Computed values

Within r2SCAN, tetragonal TiTaN (#129) is found to have a formation energy per atom of -1.25 eV atom⁻¹.
Zn2V3O8 (P63mc) was studied in HSE06, where its formation energy per atom equals -2.24 eV atom⁻¹.